Simulation summary

GW (G₀W₀@LDA) run on wurtzite aluminum nitride, [0001] axis strained uniaxially by -0.5% finished: computed minimum vertical band gap = 5.846 eV; vs experiment: unstrained AlN (2H, P63mc): band gap 6.2 eV (direct)
HSE06@PBE run on Li2TaNbO6 (C2), -1% uniaxial strain along [001] finished: computed minimum vertical band gap = 5.723 eV